DFT results

1. LiNiPtO₄ (#74): HSE06 calculated electronic band gap 1.6 eV
2. BaSrMgGa (#216): r2SCAN calculated electronic band gap 0.0 eV
3. ordered SnSe₀.₅S₁.₅ (#6): HSE06 calculated electronic band gap 1.8 eV
4. C₁₆H₁₂N₆S₄Zn (#2): r²SCAN+rVV10 calculated electronic band gap 3.5 eV